With PET-OMat-S+D3(BJ) (machine-learned potential), we obtain for AgAlCl4 [C2/m] (remark: without LO-TO splitting) a highest phonon wavenumber at q = 0 (without LO–TO splitting) of 403 cm⁻¹.
Calculations on ordered In0.8Ga0.2Sb [Cm] with PET-MAD-S 1.6 (machine-learned potential) (remark: without LO-TO splitting) yield a highest phonon wavenumber at q = 0 (without LO–TO splitting) of 199 cm⁻¹.
With r2SCAN+rVV10, we obtain for AlNbO4 [Pbcn] (remark: without LO-TO splitting) a highest phonon wavenumber at q = 0 (without LO–TO splitting) of 864 cm⁻¹.
Calculations on AsIn3P2 [I-4m2] with PET-OMAD-S (machine-learned potential) (remark: without LO-TO splitting) yield a highest phonon wavenumber at q = 0 (without LO–TO splitting) of 314 cm⁻¹.
Calculations on FeNiTe2 [P-3m1] with PET-OMat-S (machine-learned potential) (remark: without LO-TO splitting) yield a highest phonon wavenumber at q = 0 (without LO–TO splitting) of 219 cm⁻¹.
With MACE-MPA-0+D3(BJ) (machine-learned potential), we obtain for Bi3AsSe6 [Cm] (remark: without LO-TO splitting) a highest phonon wavenumber at q = 0 (without LO–TO splitting) of 209 cm⁻¹.
With MACE-MPA-0 (machine-learned potential), we obtain for CuIr [P-6m2] (remark: without LO-TO splitting) a highest phonon wavenumber at q = 0 (without LO–TO splitting) of 215 cm⁻¹.
With MACE-MPA-0 (machine-learned potential), we obtain for GdN2Y [P4/mmm] (remark: without LO-TO splitting) a highest phonon wavenumber at q = 0 (without LO–TO splitting) of 419 cm⁻¹.
With PET-OMAD-S (machine-learned potential), we obtain for La3Y [P63/mmc] (remark: doubtful: it relaxed to a cell whose proportions differ from the given one's by over 8%; without LO-TO splitting) a highest phonon wavenumber at q = 0 (without LO–TO splitting) of 102 cm⁻¹.
With DFT (PBE), we obtain for ordered Mg0.5Cd0.25Hg0.25Te [Cm] (remark: without LO-TO splitting) a highest phonon wavenumber at q = 0 (without LO–TO splitting) of 248 cm⁻¹.
With EAM (force field), we obtain for WCu5 [P6322] (remark: without LO-TO splitting) a highest phonon wavenumber at q = 0 (without LO–TO splitting) of 264 cm⁻¹.
With PET-OMat-S (machine-learned potential), we obtain for TiWAgCu2 [I4mm] (remark: without LO-TO splitting) a highest phonon wavenumber at q = 0 (without LO–TO splitting) of 231 cm⁻¹.
With SevenNet-0 (machine-learned potential), we obtain for BaTaSbO6 [P312] (remark: without LO-TO splitting) a highest phonon wavenumber at q = 0 (without LO–TO splitting) of 682 cm⁻¹.
Calculations on ordered Ta0.25Nb0.75N [Imm2] with PET-MAD-S 1.6 (machine-learned potential) (remark: without LO-TO splitting) yield a highest phonon wavenumber at q = 0 (without LO–TO splitting) of 667 cm⁻¹.
With DFT (PBEsol), we obtain for MoN2Ti [P-6m2] (remark: without LO-TO splitting) a highest phonon wavenumber at q = 0 (without LO–TO splitting) of 605 cm⁻¹.
With PET-MAD-S 1.6 (machine-learned potential), we obtain for Cu2Ge2Th [I4/mmm] (remark: without LO-TO splitting) a highest phonon wavenumber at q = 0 (without LO–TO splitting) of 233 cm⁻¹.